First-principles data

ScHfIr2 (I4/mmm, #139) by GGA-PBEsol → minimum optical phonon frequency ω_min at the Γ point (imaginary modes negative) 117.0 cm⁻¹, e-ph resistivity at 300 K (I ∥ ab) 21.86 uOhm cm, ρc (phonon-limited, 300 K) 6.141 uOhm cm, λe-ph 0.284, 300 K electron mean free path 14.02 nm
CdHgS2 (R3m, #160), at 4.5 GPa by HSE → minimum optical phonon frequency ω_min at the Γ point (imaginary modes negative) 19.75 cm⁻¹
CsBiIn2Br6 (R3, #146) by HISS → minimum optical phonon frequency ω_min at the Γ point (imaginary modes negative) 26.66 cm⁻¹
B2S3 (boron sulfide) (Cmc21, #36), +0.5% uniaxial strain along [100] by r²SCAN+D3(BJ) → minimum optical phonon frequency ω_min at the Γ point (imaginary modes negative) 163.4 cm⁻¹, direction-averaged optical dielectric constant 6.764, zero-frequency electronic refractive index (directional average) 2.601
NaAlI4 (sodium tetraiodoaluminate) (I-4, #82) by HSE → minimum optical phonon frequency ω_min at the Γ point (imaginary modes negative) 16.04 cm⁻¹
1T-zirconium ditelluride, +3% uniaxial strain along [11-20] by HSE06+D3(BJ) → minimum optical phonon frequency ω_min at the Γ point (imaginary modes negative) 108.6 cm⁻¹
LuTiNO2 (I212121) by GGA-PBEsol → minimum optical phonon frequency ω_min at the Γ point (imaginary modes negative) -49.71 cm⁻¹, direction-averaged optical dielectric constant 8.094, zero-frequency electronic refractive index (directional average) 2.845
epsilon-Ag3Sn (Pmmn) by GGA-PBEsol → minimum optical phonon frequency ω_min at the Γ point (imaginary modes negative) 65.78 cm⁻¹
CaSiO3 (calcium metasilicate) (Cmcm, #63) by r²SCAN → minimum optical phonon frequency ω_min at the Γ point (imaginary modes negative) 184.7 cm⁻¹, average κL at 300 K 24.64 W/(m K), direction-averaged lattice contribution to the thermal conductivity at 300 K with every element isotopically pure 25.06 W/(m K); vs experiment: CaSiO3 (wollastonite, P-1): thermal conductivity = 4.03 W/(m K) (polycrystal, 298 K, mineral aggregate, average over orientations)
ZnCrF6 (R-3, #148), +1.2% uniaxial strain along [0001] by MACE-MPA-0 (machine-learned potential) → minimum optical phonon frequency ω_min at the Γ point (imaginary modes negative) 96.59 cm⁻¹
LaPtNiGa (R3m, #160) by PET-OMat-S (machine-learned potential) → minimum optical phonon frequency ω_min at the Γ point (imaginary modes negative) 81.45 cm⁻¹
LaCu2InO4 (P-3m1), -3% biaxial strain in the (0001) plane by HISS+SOC → minimum optical phonon frequency ω_min at the Γ point (imaginary modes negative) 33.82 cm⁻¹
ZrPb (Cmcm) by PET-OMat-S (machine-learned potential) → minimum optical phonon frequency ω_min at the Γ point (imaginary modes negative) 45.95 cm⁻¹
PtSiS (Pca21, #29), at 5 GPa by r²SCAN → minimum optical phonon frequency ω_min at the Γ point (imaginary modes negative) 122.6 cm⁻¹, direction-averaged optical dielectric constant 13.25, zero-frequency electronic refractive index (directional average) 3.640
Ba4Zn2Sb3P (Cm, #8) by GGA-PBEsol → minimum optical phonon frequency ω_min at the Γ point (imaginary modes negative) 42.49 cm⁻¹
LiIrTe2 (R-3m, #166) by BEEF-vdW (remark: doubtful: the result may have an error that comes from the set-up or the analysis) → minimum optical phonon frequency ω_min at the Γ point (imaginary modes negative) -193.4 cm⁻¹
YCsO2 (P63/mmc, #194) by GGA-PBEsol → minimum optical phonon frequency ω_min at the Γ point (imaginary modes negative) -78.19 cm⁻¹, direction-averaged optical dielectric constant 4.013, zero-frequency electronic refractive index (directional average) 2.003
SnTe2 (tin ditelluride) (P-3m1, #164) by BEEF-vdW → minimum optical phonon frequency ω_min at the Γ point (imaginary modes negative) 89.60 cm⁻¹
KLiZn3O4 (Cm) by r²SCAN → minimum optical phonon frequency ω_min at the Γ point (imaginary modes negative) 102.7 cm⁻¹, direction-averaged optical dielectric constant 3.662, zero-frequency electronic refractive index (directional average) 1.914
Zn4S3Se (Pmm2) by r²SCAN → minimum optical phonon frequency ω_min at the Γ point (imaginary modes negative) 69.97 cm⁻¹, average κL at 300 K 19.68 W/(m K), direction-averaged lattice contribution to the thermal conductivity at 300 K with every element isotopically pure 20.82 W/(m K)
RuPt (P4/mmm, #123) by GGA-PBEsol → minimum optical phonon frequency ω_min at the Γ point (imaginary modes negative) 163.7 cm⁻¹
NaLi4NBr2 (R-3m, #166) by MACE-MPA-0 (machine-learned potential) → minimum optical phonon frequency ω_min at the Γ point (imaginary modes negative) 67.08 cm⁻¹
Hg4S3Te (P3m1, #156) by PET-OMAD-S (machine-learned potential) → minimum optical phonon frequency ω_min at the Γ point (imaginary modes negative) 15.73 cm⁻¹
MoRh (P2/m) by r²SCAN → minimum optical phonon frequency ω_min at the Γ point (imaginary modes negative) 114.3 cm⁻¹
Rb2LiInF6 (Fm-3m, #225) by r²SCAN → minimum optical phonon frequency ω_min at the Γ point (imaginary modes negative) 98.68 cm⁻¹
InHgBi2P2 (Pm, #6) by GGA-PBEsol → minimum optical phonon frequency ω_min at the Γ point (imaginary modes negative) 47.50 cm⁻¹
Rh2CoNi (C2/m) by r²SCAN → minimum optical phonon frequency ω_min at the Γ point (imaginary modes negative) 115.1 cm⁻¹
alpha-zinc pyrovanadate (C2/c, #15), -1.5% uniaxial strain along [001], other dimensions held by GGA-PBEsol → minimum optical phonon frequency ω_min at the Γ point (imaginary modes negative) 68.08 cm⁻¹, direction-averaged optical dielectric constant 4.520, zero-frequency electronic refractive index (directional average) 2.126
Ta3NbMo2 (P4/mmm, #123) by GGA-PBEsol → minimum optical phonon frequency ω_min at the Γ point (imaginary modes negative) 60.14 cm⁻¹
C3FN (P21/m, #11) by r²SCAN+D3(BJ) → minimum optical phonon frequency ω_min at the Γ point (imaginary modes negative) 59.07 cm⁻¹
HfTiPt2W2 (Imm2, #44), on the lattice of HfTiNi2W2 by GGA-PBEsol → minimum optical phonon frequency ω_min at the Γ point (imaginary modes negative) -35.21 cm⁻¹
AgC2N3 (silver dicyanamide) (Pnma, #62), +1% biaxial strain in the (001) plane by r²SCAN → minimum optical phonon frequency ω_min at the Γ point (imaginary modes negative) -38.25 cm⁻¹, direction-averaged optical dielectric constant 3.406, zero-frequency electronic refractive index (directional average) 1.845